Computed values

gaseous In(hmds), name: (bis(trimethylsilyl)amido)indium | binary-encounter-Bethe (BEB) theory on G0W0 levels//ωB97X-D3(BJ) (remark: this method missed its lab check) | maximum total electron ionization cross section σ_max: 33.5 Å²
gaseous W(CO)3(N2), name: tricarbonyl(dinitrogen)tungsten | binary-encounter-Bethe (BEB) theory on G0W0 levels//ωB97X-D3(BJ) (remark: not checked against measurements) | maximum total electron ionization cross section σ_max: 19.1 Å² | peak position of the electron-impact ionization cross section: 81 eV
gaseous InCl2(iPr-amd), name: dichloro(N,N'-diisopropylacetamidinato)indium | binary-encounter-Bethe (BEB) theory on G0W0 levels//ωB97X-D3(BJ) (remark: this method missed its lab check) | maximum total electron ionization cross section σ_max: 37.1 Å²
gaseous GaI3, name: gallium triiodide | binary-encounter-Bethe (BEB) theory on Hartree-Fock orbitals with an ωB97M-V threshold (remark: this method missed its lab check) | maximum total electron ionization cross section σ_max: 17.7 Å²
gaseous Cu(acac)(C2Me2), name: (acetylacetonato)(2-butyne)copper | binary-encounter-Bethe (BEB) theory on G0W0 levels//ωB97X-D3(BJ) (remark: not checked against measurements) | maximum total electron ionization cross section σ_max: 29.7 Å² | peak position of the electron-impact ionization cross section: 85 eV
gaseous GaMe2(iBu), name: isobutyldimethylgallium | binary-encounter-Bethe (BEB) theory on G0W0 levels//ωB97X-D3(BJ) (remark: this method missed its lab check) | maximum total electron ionization cross section σ_max: 21.9 Å²
gaseous Au(C2H4), name: (ethylene)gold | binary-encounter-Bethe (BEB) theory on G0W0 levels//ωB97X-D3(BJ) (remark: not checked against measurements) | maximum total electron ionization cross section σ_max: 13.3 Å² | peak position of the electron-impact ionization cross section: 70 eV
gaseous AlMe(NEt2), name: (diethylamido)(methyl)aluminium | binary-encounter-Bethe (BEB) theory on Hartree-Fock orbitals with an ωB97M-V threshold (remark: this method missed its lab check) | maximum total electron ionization cross section σ_max: 19.2 Å²
gaseous BF3(PMe3), name: trifluoro(trimethylphosphine)boron | binary-encounter-Bethe (BEB) theory on G0W0 levels//ωB97X-D3(BJ) (remark: this method missed its lab check) | maximum total electron ionization cross section σ_max: 17.0 Å²
gaseous SeF4, name: selenium tetrafluoride | binary-encounter-Bethe (BEB) theory on Hartree-Fock orbitals with an ωB97M-V threshold (remark: this method missed its lab check) | maximum total electron ionization cross section σ_max: 6.51 Å²
gaseous AlH(nBu), name: butylhydridoaluminium | binary-encounter-Bethe (BEB) theory on G0W0 levels//ωB97X-D3(BJ) (remark: this method missed its lab check) | maximum total electron ionization cross section σ_max: 16.0 Å²
gaseous MgF(OH), name: fluoro(hydroxo)magnesium | binary-encounter-Bethe (BEB) theory on G0W0 levels//ωB97X-D3(BJ) (remark: this method missed its lab check) | maximum total electron ionization cross section σ_max: 5.77 Å²
gaseous TeMe(NCO), name: (isocyanato)(methyl)tellurium | binary-encounter-Bethe (BEB) theory on Hartree-Fock orbitals with an ωB97M-V threshold (remark: this method missed its lab check) | maximum total electron ionization cross section σ_max: 11.6 Å²
gaseous SiMe(OMe), name: methoxo(methyl)silicon | binary-encounter-Bethe (BEB) theory on G0W0 levels//ωB97X-D3(BJ) (remark: this method missed its lab check) | maximum total electron ionization cross section σ_max: 11.6 Å²
gaseous CClI3, name: chlorotriiodomethane | binary-encounter-Bethe (BEB) theory on Hartree-Fock orbitals with an ωB97M-V threshold (remark: this method missed its lab check) | maximum total electron ionization cross section σ_max: 19.8 Å²
gaseous IrCl2(OH), name: dichloro(hydroxo)iridium | binary-encounter-Bethe (BEB) theory on G0W0 levels//ωB97X-D3(BJ) (remark: not checked against measurements; a ground state's spin is unsure) | maximum total electron ionization cross section σ_max: 15.3 Å² | peak position of the electron-impact ionization cross section: 74 eV
gaseous SbMe3, name: trimethylantimony | binary-encounter-Bethe (BEB) theory on Hartree-Fock orbitals with an ωB97M-V threshold (remark: this method missed its lab check) | maximum total electron ionization cross section σ_max: 13.8 Å²
gaseous AlMe2(NSi2H6), name: (disilylamido)dimethylaluminium | binary-encounter-Bethe (BEB) theory on G0W0 levels//ωB97X-D3(BJ) (remark: this method missed its lab check) | maximum total electron ionization cross section σ_max: 20.4 Å²
gaseous AlMe2(OAc), name: (acetato)dimethylaluminium | binary-encounter-Bethe (BEB) theory on G0W0 levels//ωB97X-D3(BJ) (remark: this method missed its lab check) | maximum total electron ionization cross section σ_max: 16.9 Å²